According to HSE06 on r²SCAN geometries, a Zn atom (bonded to 4 O at 1.90 to 2.14 Å) in amorphous Ga-Zn oxide (Ga:Zn = 2:1) (defect-free, quenched sample 5) (remark: such values missed their lab check; a learned potential made the glass) has a C_Q(⁶⁷Zn) of 29.6 MHz.
According to HSE06 on r²SCAN geometries, a Zn atom (bonded to 4 O; 3.83 Å from the defect) at an O vacancy holding one H (charge -1; as H on metal; the missing O was bonded to 3 In and 1 Zn; nearest metals Zn at 1.8 Å, In at 1.9 Å, Zn at 2.0 Å, In at 2.8 Å and In at 3.7 Å) in indium zinc oxide (amorphous, 1 In per 3 Zn) (remark: such values missed their lab check; a learned potential made the glass; it may ionize in a larger cell; metals trap two of the electrons, and in HSE06 such forms are almost never as stable as charge +1; includes a lasting rearrangement of the glass) has a C_Q(⁶⁷Zn) of -13.5 MHz.
According to LAK on r²SCAN geometries, a Zn atom (bonded to 4 O; 3.52 Å from the defect) at an O vacancy (charge +2; the missing O was bonded to 2 Ga and 2 Zn; nearest metals Zn at 2.1 Å, Ga at 2.5 Å, Zn at 2.5 Å, Ga at 3.3 Å and Ga at 3.3 Å) in amorphous In-Ga-Zn-O (In:Ga:Zn = 1:3:6) (remark: such values missed their lab check; a learned potential made the glass; includes a lasting rearrangement of the glass) has a C_Q(⁶⁷Zn) of 19.0 MHz.
According to HSE06 on r²SCAN geometries, a Zn atom (neighbours O at 2.02, 2.04, 2.14 and 2.38 Å; H at 1.65 Å; nearest metal Ga at 2.82 Å; 1.65 Å from the defect) at an O vacancy with one H 2.3 Å away (charge -1; as H on metal; the missing O was bonded to 2 In and 1 Ga; the metals nearest to the vacant site are Ga at 1.4 Å, In at 1.8 Å, In at 2.2 Å, Ga at 3.3 Å and Zn at 3.5 Å) in amorphous phase of InGaZnO$_{4}$ (3 K/ps quench) (remark: such values missed their lab check; a learned potential made the glass; metals trap two of the electrons, and in HSE06 such forms are almost never as stable as charge +1; the sign means little, as η is near 1) has a C_Q(⁶⁷Zn) of -18.0 MHz and a quadrupole asymmetry parameter η of 0.94.
According to HSE06 on r²SCAN geometries, a Zn atom (bonded to 5 O; 2.63 Å from the defect) at interstitial H (charge -1; as a hydroxyl; nearest metals Zn at 2.4 Å, Zn at 2.5 Å, Zn at 2.6 Å, Zn at 2.6 Å and Zn at 2.8 Å) in gallium zinc oxide (amorphous, 1 Ga per 5 Zn) (remark: such values missed their lab check; a learned potential made the glass; it may ionize in a larger cell; metals trap two of the electrons, and in HSE06 such forms are almost never as stable as charge +1; includes a lasting rearrangement of the glass) has a C_Q(⁶⁷Zn) of 13.8 MHz.
At the HSE06 on r²SCAN geometries level, a Zn atom (bonded to 5 O at 1.97 to 2.19 Å) in amorphous In-Ga-Zn-O (In:Ga:Zn = 2:3:1) (undefected host, quenched structure no. 6) (remark: such values missed their lab check; a learned potential made the glass) shows a C_Q(⁶⁷Zn) of 14.7 MHz.
At the r²SCAN level, a Zn atom (bonded to 4 O; 3.56 Å from the defect) at an O vacancy holding one H (charge -1; as H on metal; the missing O was bonded to 1 In and 3 Zn; nearest metals Zn at 1.6 Å, Zn at 1.9 Å, In at 2.1 Å, Zn at 2.5 Å and Zn at 3.1 Å) in indium zinc oxide (amorphous, 1 In per 5 Zn) (remark: such values missed their lab check; a learned potential made the glass; it may ionize in a larger cell; metals trap two of the electrons, and in HSE06 such forms are almost never as stable as charge +1) shows a C_Q(⁶⁷Zn) of 15.7 MHz and a quadrupole asymmetry parameter η of 0.38.
At the LAK on r²SCAN geometries level, a Zn atom (bonded to 4 O; 3.44 Å from the defect) at an O vacancy holding one H (charge -1; as H on metal; the missing O was bonded to 2 In, 1 Ga and 1 Zn; nearest metals Ga at 2.1 Å, In at 2.2 Å, Zn at 2.2 Å, In at 2.4 Å and Zn at 3.2 Å) in amorphous In-Ga-Zn-O (In:Ga:Zn = 1:3:2) (remark: such values missed their lab check; a learned potential made the glass; it may ionize in a larger cell; metals trap two of the electrons, and in HSE06 such forms are almost never as stable as charge +1) shows a C_Q(⁶⁷Zn) of 24.7 MHz.
At the r²SCAN level, a Zn atom (bonded to 4 O; 3.21 Å from the defect) at an O vacancy (charge 0; the missing O was bonded to 1 Ga and 3 Zn; nearest metals Zn at 1.7 Å, Zn at 1.8 Å, Zn at 1.9 Å, Ga at 3.0 Å and Zn at 3.2 Å) in gallium zinc oxide (amorphous, 1 Ga per 2 Zn) (remark: such values missed their lab check; a learned potential made the glass; includes a lasting rearrangement of the glass) shows a C_Q(⁶⁷Zn) of -32.1 MHz and a quadrupole asymmetry parameter η of 0.65.
According to LAK on r²SCAN geometries, a Zn atom (bonded to 5 O; to 4 O without the defect; 2.54 Å from the defect) at interstitial H (charge -1; as a hydroxyl; nearest metals Zn at 2.2 Å, In at 2.5 Å, Zn at 2.5 Å, Zn at 2.6 Å and Zn at 2.7 Å) in indium zinc oxide (amorphous, 1 In per 2 Zn) (remark: such values missed their lab check; a learned potential made the glass; it may ionize in a larger cell; metals trap two of the electrons, and in HSE06 such forms are almost never as stable as charge +1; includes a lasting rearrangement of the glass) has a C_Q(⁶⁷Zn) of -12.6 MHz.
According to HSE06 on r²SCAN geometries, a Zn atom (bonded to 4 O at 1.88 to 2.20 Å) in gallium zinc oxide (amorphous, 1 Ga per 1 Zn) (undefected host, quenched structure no. 8) (remark: such values missed their lab check; a learned potential made the glass) has a C_Q(⁶⁷Zn) of 31.6 MHz.
At the HSE06 on r²SCAN geometries level, a Zn atom (neighbours O at 1.92, 2.02 and 2.04 Å; H at 1.63 Å; nearest metal Zn at 2.91 Å; 1.63 Å from the defect) at interstitial H (charge -1; as H on metal; nearest metals Zn at 1.6 Å, Zn at 1.9 Å, In at 2.0 Å, Zn at 2.2 Å and In at 3.4 Å) in amorphous In-Ga-Zn-O (In:Ga:Zn = 5:1:6) (remark: such values missed their lab check; a learned potential made the glass; usually not the lowest form at this charge; the sign means little, as η is near 1) shows a C_Q(⁶⁷Zn) of 26.2 MHz and a quadrupole asymmetry parameter η of 0.99.